wurtzite ZnO with Li on 4.17% of the cation sites and compensating vacancies on 2.08% of the O sites, stress-free, one quasi-random Zn46Li2O47 cell by LDA (remark: the same calculation in r2SCAN+rVV10 missed its lab check) -> high-frequency relative permittivity ε∞ perpendicular to c 4.94, high-frequency dielectric constant parallel to the c axis 4.96
wurtzite ZnO doped with Al (4.17% of cation sites), charge-compensated by cation vacancies (2.08% of cation sites), stress-free, one quasi-random Zn45Al2O48 cell by r2SCAN+rVV10 (remark: this method missed its lab check) -> high-frequency relative permittivity ε∞ perpendicular to c 4.22, high-frequency dielectric constant parallel to the c axis 4.28
wurtzite GaN with Be on 4.17% of the cation sites and Ge on 4.17% of the cation sites, stress-free, one quasi-random Ga44Be2Ge2N48 cell by HSE06 (remark: the same calculation in r2SCAN+rVV10 missed its lab check) -> high-frequency relative permittivity ε∞ perpendicular to c 5.07, high-frequency dielectric constant parallel to the c axis 5.21
wurtzite Al0.67Sc0.33N with Ca on 4.17% of the cation sites and Hf on 4.17% of the cation sites, stress-free, one quasi-random Al28Sc16Hf2Ca2N48 cell by PBEsol (remark: the same calculation in r2SCAN+rVV10 missed its lab check) -> high-frequency relative permittivity ε∞ perpendicular to c 5.59, high-frequency dielectric constant parallel to the c axis 5.92
wurtzite GaN with Be on 4.17% of the cation sites and Zr on 4.17% of the cation sites, stress-free, one quasi-random Ga44Be2Zr2N48 cell by r2SCAN (remark: the same calculation in r2SCAN+rVV10 missed its lab check) -> high-frequency relative permittivity ε∞ perpendicular to c 5.48, high-frequency dielectric constant parallel to the c axis 5.65